DFT results

Q: What does DFT-r2SCAN give for Ca4PtO6 (R-3c)?
A: The density is 5.34 g/cm³, the energy above competing phases is 5 meV/atom and the cohesive energy is 5.40 eV/atom.

Q: What does r2SCAN+rVV10 give for LiFeP (P4/nmm)?
A: The density is 3.76 g/cm³, the energy above competing phases is -12 meV/atom, the cohesive energy is 3.95 eV/atom and the states at Fermi level is 0.11 per eV per atom.

Q: What does r2SCAN+rVV10 give for KAlTe2 (I4/mcm)?
A: The density is 4.21 g/cm³, the energy above competing phases is -84 meV/atom and the cohesive energy is 3.37 eV/atom.

Task: estimate the DFT-r2SCAN result for CAs2O5 (P212121).
Answer: density 2.91 g/cm³, energy above competing phases 34 meV/atom and cohesive energy 4.71 eV/atom

Task: estimate the r2SCAN+rVV10 result for CaBeSiO4 (I-4).
Answer: density 2.95 g/cm³ and cohesive energy 6.40 eV/atom

Task: estimate the DFT-r2SCAN result for ordered Sr0.5Ca0.5ZrO3 (Pmn21).
Answer: density 5.03 g/cm³, energy above competing phases 9 meV/atom and cohesive energy 6.82 eV/atom

Q: What does DFT-r2SCAN give for Tc2H (P-31m)?
A: The density is 10.80 g/cm³, the energy above competing phases is 17 meV/atom, the cohesive energy is 5.03 eV/atom and the states at Fermi level is 0.50 per eV per atom.

Q: What does r2SCAN+rVV10 give for BaCd2As2 (P63/mmc)?
A: The density is 6.24 g/cm³ and the cohesive energy is 2.98 eV/atom.

Q: What does r2SCAN+rVV10 give for Ag2Cd5In4Se12 (I222)?
A: The density is 5.58 g/cm³, the energy above competing phases is 5 meV/atom and the cohesive energy is 3.07 eV/atom.

Task: estimate the DFT-r2SCAN result for Rb3UTaO7 (Cmcm).
Answer: density 6.57 g/cm³, energy above competing phases 8 meV/atom and cohesive energy 5.80 eV/atom

Q: What does r2SCAN+rVV10 give for Na3Pb2Cl7 (Cm)?
A: The density is 4.11 g/cm³ and the cohesive energy is 3.36 eV/atom.

In experiments on GeO2 (P3121), the density is 4.28 g/cm³ (hexagonal quartz-like) and the cohesive energy is 4.9094 eV per atom (hexagonal, 0 K).
Task: estimate the r2SCAN+rVV10 result for α-quartz GeO2.
Answer: density 4.39 g/cm³, energy above competing phases 102 meV/atom and cohesive energy 5.05 eV/atom